hexagonal Zn3Ag (#194) by G₀W₀@r2SCAN → G0W0 electron lifetime at 2 eV 23.7 fs, electron IMFP at 2 eV (G0W0) 26.8 nm, electron IMFP at 5 eV (G0W0) 4.8 nm, G0W0 quasiparticle lifetime of holes 2 eV below the Fermi level 12.7 fs, hole IMFP at 2 eV (G0W0) 15.6 nm
Pd4Cu3 (C2/m), start: r²SCAN by G₀W₀@r2SCAN → G0W0 electron lifetime at 2 eV 9.2 fs, electron IMFP at 2 eV (G0W0) 11.0 nm, G0W0 quasiparticle lifetime of holes 2 eV below the Fermi level 2.1 fs, hole IMFP at 2 eV (G0W0) 0.4 nm, electron IMFP at 5 eV (G0W0) 2.9 nm
hexagonal AlHf4C3 (#194) by G₀W₀@r2SCAN → G0W0 electron lifetime at 2 eV 11.4 fs, electron IMFP at 2 eV (G0W0) 5.3 nm, electron IMFP at 5 eV (G0W0) 1.3 nm, G0W0 quasiparticle lifetime of holes 2 eV below the Fermi level 12.9 fs, hole IMFP at 2 eV (G0W0) 5.2 nm
cubic Rh2HfSc (#225) by G₀W₀@r2SCAN → G0W0 electron lifetime at 2 eV 5.4 fs, electron IMFP at 2 eV (G0W0) 1.9 nm, electron IMFP at 5 eV (G0W0) 0.6 nm, G0W0 quasiparticle lifetime of holes 2 eV below the Fermi level 7.4 fs, hole IMFP at 2 eV (G0W0) 3.6 nm
tetragonal In2CuSe4 (#82) by G₀W₀@r2SCAN → G0W0 electron lifetime at 2 eV 13.1 fs, electron IMFP at 2 eV (G0W0) 4.0 nm, electron IMFP at 5 eV (G0W0) 1.2 nm, G0W0 quasiparticle lifetime of holes 2 eV below the Fermi level 1.1 fs, hole IMFP at 2 eV (G0W0) 0.179 nm
CrB-type yttrium monosilicide by G₀W₀@r2SCAN → G0W0 electron lifetime at 2 eV 6.43 fs, electron IMFP at 2 eV (G0W0) 4.1 nm, electron IMFP at 5 eV (G0W0) 0.9 nm, G0W0 quasiparticle lifetime of holes 2 eV below the Fermi level 7.8 fs, hole IMFP at 2 eV (G0W0) 1.9 nm
monoclinic Zr8C3N4 (#12) by G₀W₀@r2SCAN → G0W0 electron lifetime at 2 eV 8.1 fs, electron IMFP at 2 eV (G0W0) 4.3 nm, electron IMFP at 5 eV (G0W0) 0.6 nm, G0W0 quasiparticle lifetime of holes 2 eV below the Fermi level 11.1 fs, hole IMFP at 2 eV (G0W0) 3.9 nm
C49 HfSi2 (Cmcm) by G₀W₀@r2SCAN → G0W0 electron lifetime at 2 eV 15.3 fs, electron IMFP at 2 eV (G0W0) 8.8 nm, electron IMFP at 5 eV (G0W0) 1.6 nm, G0W0 quasiparticle lifetime of holes 2 eV below the Fermi level 18.7 fs, hole IMFP at 2 eV (G0W0) 10.6 nm